Calculated properties

Crystal, Symmetry, Method, Result
LaZn2PN4, I-42m, r2SCAN, "root mean square atomic displacement (La, ∥ c, 298 K) 0.076 Å; root mean square atomic displacement (La, ⊥ c, 298 K) 0.065 Å; root mean square atomic displacement (Zn, ∥ c, 298 K) 0.082 Å; root mean square atomic displacement (Zn, ⊥ c, 298 K) 0.069 Å; root mean square atomic displacement (P, ∥ c, 298 K) 0.059 Å; root mean square atomic displacement (P, ⊥ c, 298 K) 0.052 Å"
MnCrVS4, Cm, r2SCAN, "V rms displacement from equilibrium along a, ⟨u_a²⟩^(1/2), at 298 K 0.076 Å; RMS atomic displacement (V, b axis, 298 K) 0.081 Å; root mean square atomic displacement (V, ∥ c, 298 K) 0.077 Å; S rms displacement from equilibrium along a, ⟨u_a²⟩^(1/2), at 298 K 0.082 Å; RMS atomic displacement (S, b axis, 298 K) 0.079 Å; root mean square atomic displacement (S, ∥ c, 298 K) 0.078 Å"